Computed values

At the LAK on r²SCAN geometries level, a Ga atom (neighbours O at 1.80, 1.85, 1.90 and 1.92 Å; nearest metal Ga at 2.65 Å; 1.84 Å from the defect) at an O vacancy (charge +1; the missing O was bonded to 2 Ga and 1 Zn; nearest metals Ga at 1.8 Å, Zn at 2.1 Å, Ga at 2.2 Å, Zn at 2.8 Å and Ga at 3.2 Å) in amorphous In-Ga-Zn oxide (In:Ga:Zn = 2:3:1) (remark: not checked against measurements; a learned potential made the glass; it may ionize in a larger cell; the isotropic part lacks core polarization; this form is never the stable one in HSE06) shows an isotropic hyperfine coupling a_iso of gallium-69 of 66.4 MHz, a ⁶⁹Ga principal HFCC (smallest in magnitude) of 61.9 MHz, a ⁶⁹Ga hyperfine principal value (intermediate in magnitude) of 63.2 MHz and a ⁶⁹Ga hyperfine coupling Azz (largest-magnitude principal value) of 74.2 MHz.

According to r2SCAN meta-GGA, a free-standing 0.54 nm thick (111) film of RhSi [P213] (8 atomic layers, unlike faces with the top one Rh-terminated and cut 0.81 Å above the next Si layer) has a separation of atomic planes 1 and 2 from the top after relaxation of 0.546 Å, a separation of atomic planes 2 and 3 from the top after relaxation of 0.755 Å and a separation of atomic planes 3 and 4 from the top after relaxation of 0.983 Å.

At the CCSD(T)//ωB97X-D3(BJ) level, dissociative electron attachment to gas-phase Si(SiCl3) giving Si⁻ + SiCl3 (remark: not checked against measurements) shows a thermochemical threshold Eth(0 K) of 1.28 eV.

According to r²SCAN-D4//ωB97X-D3(BJ), the gas-phase ion-pair formation e⁻ + GaCl2(dmp) → GaCl(dmp)⁺ + Cl⁻ + e⁻ (dmp: 3-dimethylaminopropyl) (remark: not checked against measurements) has a thermochemical threshold Eth(0 K) of 6.67 eV.

According to dielectric-dependent range-separated hybrid r²SCAN, H adatom on a freestanding 1T-phase HfSe2 monolayer (remark: the same atoms are lower as another defect; such values missed their lab check) has a charge-state transition level (+1/-1) referenced to the VBM of 1.38 eV, a charge-state transition level (+1/-1) under the CBM of 0.67 eV and an ε(+1/-1) vs. vacuum of -5.11 eV.

At the rev-vdW-DF2 level, MoO2(NH)Br* → MoO2NBr* + H* on the Mo/N-terminated β-Mo2N(001) surface shows a N-H separation at the saddle point for the dissociating bond of 1.50 Å, a ν‡ (magnitude of the imaginary frequency, fixed slab) of 1390 1/cm, a Bader charge on the adsorbate in the transition state (net) of -1.94 e and a ΔZPE‡ (forward) of -0.18 eV.

At the scalar-relativistic r²SCAN level, an isolated neutral He–Li atom pair (positive sign corresponds to δ+ on Li, lowest electronic state obtained) shows a dipole moment μ at an interatomic distance of 0.6 Å of -1.71 D, a dipole moment μ at an interatomic distance of 0.7 Å of -2.13 D, a dipole moment μ at an interatomic distance of 0.8 Å of -2.48 D, a dipole moment μ at an interatomic distance of 0.9 Å of -2.77 D, a dipole moment μ at an interatomic distance of 1 Å of -3.00 D and a dipole moment μ at an interatomic distance of 1.1 Å of -3.17 D.

At the PBE0-D3(BJ)//ωB97X-D3(BJ) level, the dissociative attachment process e + SiClBr2I → Br⁻ + SiClBrI in the gas phase (remark: not checked against measurements) shows a thermochemical threshold Eth(0 K) of 0.41 eV.

According to HSE06 on r²SCAN geometries, an In atom (bonded to 6 O at 2.08 to 2.33 Å) in amorphous oxide of In and Ga in the atomic ratio 3:1 (undefected host, quenched structure no. 2) (remark: such values missed their lab check, which had only other elements; a learned potential made the glass) has a quadrupole coupling constant C_Q of ¹¹⁵In of 317 MHz.

According to optB88-vdW//r²SCAN+rVV10, the reaction [C5H9O2]* + HfCl4 → Cl* + [C5H9O2]HfCl3* at a full inhibitor layer of pivalic acid (bound by tBuCOOH → C5H9O2* + ½ H2; 3.8 per nm²) on clean Ru(0001) (slab cell with a surface area of 1.57 nm²) (remark: not checked against measurements; a product has no bond to the surface, and might desorb) has an energy of the adsorbed products relative to the separated reactants of -1.72 eV.

According to scalar-relativistic r²SCAN, an isolated pair of neutral Al and Os atoms (lowest electronic state found) has a HOMO energy at 0.25 Å of -4.73 eV, a HOMO energy at 0.3 Å of -3.24 eV, a HOMO energy at 0.35 Å of -3.13 eV, a HOMO energy at 0.4 Å of -3.24 eV, a HOMO energy at 0.45 Å of -5.31 eV and a HOMO energy at 0.5 Å of -5.14 eV.

At the HSE06 on r²SCAN geometries level, a Ga atom (bonded to 5 O; 3.87 Å from the defect) at an O vacancy holding one H (charge +1; as H on metal; the missing O was bonded to 1 In and 2 Ga; nearest metals Ga at 1.9 Å, In at 2.0 Å, Ga at 2.9 Å, In at 3.1 Å and Zn at 3.3 Å) in amorphous In-Ga-Zn oxide (In:Ga:Zn = 1:2:1) (remark: such values missed their lab check; a learned potential made the glass; includes a lasting rearrangement of the glass) shows a C_Q(⁷¹Ga) of 24.1 MHz.

According to r2SCAN meta-GGA, interstitial H in amorphous Ga2O3 (remark: a learned potential made the glass; not checked against measurements; the RPA puts such levels lower in energy) has a sample-to-sample standard deviation of the transition level ε(+1/-1) between the lowest-energy sites of the respective charge states, with only the hydride counted at q = -1 of 0.19 eV and a std. dev. over samples of the +1/-1 transition energy level, most stable site for each charge of 0.15 eV.

According to ωB97M-V/SMD//B3LYP-D4, the aqueous cleavage of the Si-O bond of Si(OH)-O at a corner of the prism Si6O9, on the edge between its two triangles, whose other corners bear H (a cluster model of SiO2) by H3PO4 (3 further explicit waters, etchant at 1 mol/L, associative path) (remark: this method missed its lab check; the change with temperature is unreliable) has a maximum Gibbs energy rise from the reactants or any minimum to a later transition state at 80 °C of 99.0 kJ mol⁻¹, a log10 of the reaction rate per bond in 1/s from the Eyring equation at 80 °C with 1 M etchant of -1.8, a maximum Gibbs energy rise from the reactants or any minimum to a later transition state at 160 °C of 116.8 kJ mol⁻¹ and a log10 of the reaction rate per bond in 1/s from the Eyring equation at 160 °C with 1 M etchant of -1.1.

According to rev-vdW-DF2, Bi on Te's site in free-standing monolayer 2H-MoTe2 (remark: such values missed their lab check) has a charge-state transition level (+1/0) referenced to the VBM of -0.18 eV, a charge-state transition level (+1/0) under the CBM of 1.29 eV, an ε(+1/0) vs. vacuum of -5.26 eV, a charge-state transition level (0/-1) referenced to the VBM of 0.42 eV, a charge-state transition level (0/-1) under the CBM of 0.69 eV and an ε(0/-1) vs. vacuum of -4.66 eV.

At the PBEsol on rescaled r²SCAN geometries level, TiSi [Pnma] (remark: not checked against measurements) shows a ballistic conductance per cross-sectional area of the bulk crystal for [010] transport at 300 K of 0.263 ×10¹⁵ S/m².